DFT results

formula; space group; theory; result
In3Te2Se2; R-3m; r²SCAN+rVV10; "shear modulus G 17 GPa; Young modulus 43 GPa"
antiperovskite Sc3AlC (210); -; DFT (PBEsol); surface energy σ 2.02 J/m^2
CeCu2Zn3; P6/mmm; r2SCAN meta-GGA; "site magnetic moment (max.) 0.89 Bohr magnetons; volume magnetization μ_0M 0.00 T; magnitude of the spin polarization at the Fermi level 0.00 %; energy advantage of parallel spin alignment over the best alternative arrangement -5 meV per magnetic atom"
Y2N; R-3m; r²SCAN, for its lowest face; "specific surface energy 0.95 J/m^2; ionization potential of the surface 3.79 eV"